Compound & Case & Functional & Remark & Result \\
\hline
amorphous In-Ga oxide (In:Ga = 1:5) & Ga atom (bonded to 5 O; to 4 O without the defect; 3.73 Å from the defect) at interstitial H (charge +1; as a hydroxyl; nearest metals Ga at 2.3 Å, Ga at 2.6 Å, Ga at 2.8 Å, Ga at 2.8 Å and Ga at 2.8 Å) & r2SCAN meta-GGA & not checked against measurements; a learned potential made the glass; without the cell's charged background, about 0.2 eV higher per unit of positive charge; with the core hole its sign may differ & initial-state Ga 1s core-level shift (CLS) from the mean Ga binding energy in the defect-free film 0.39 eV; Ga 1s binding energy shift in the initial-state approximation, relative to the same atom without the defect -0.13 eV \\
hydroxyl-covered wurtzite ZnO(0001) bearing 5.6 μ-OH per nm² & etch step *Zn + *OH + HF(g) + NH3(g) → *Zn-F + H2O(g) + NH3(g) (HF turning OH into H2O, with NH3 as the proton's relay), lateral cell size: 1.08 nm² & r2SCAN+rVV10 & not checked against measurements; the polar slab has an unscreened field & E$_{coads}$ (both molecules before reaction, negative when bound) -1.31 eV; reaction energy ΔE$_r$ (free reactants → free products) -0.17 eV; ΔE$_r$ for the most favorable site identified (isolated reactants → isolated products) -0.50 eV; reaction energy before product desorption (relative to isolated reactants) -2.21 eV \\
(001) facet of monoclinic-phase HfO$_2$, fluorinated to 7.6 bridging F per nm² & Cl atom (bonded to Ti, and to Hf of the surface; one of 2 alike) of intact adsorbed TiCl4, coverage 0.95 × 10¹⁴ cm⁻² & PBEsol ΔSCF on r2SCAN+rVV10 geometries & not checked against measurements; one of several forms of this termination; the surface is metastable, as it has a lower form & E$_B$(Cl 2p3/2) − E$_B$(Cl 2p3/2, Cl bonded to Ti in TiCl$_4$ gas) -1.46 eV \\
O vacancy near the SiO$_2$/Al$_{0.25}$Ga$_{0.75}$N interface, polar faces of Al$_{0.25}$Ga$_{0.75}$N & 2.6 Å on the a-SiO$_2$ side of interface 1, Al$_{0.25}$Ga$_{0.75}$N(0001) metal face, site bonded to 2 Si atoms & r2SCAN meta-GGA & one site in one model; the same calculation in HSE06 missed its lab check & thermodynamic charge transition level ε(+2/0) referenced to the Al$_{0.25}$Ga$_{0.75}$N valence band maximum 0.81 eV \\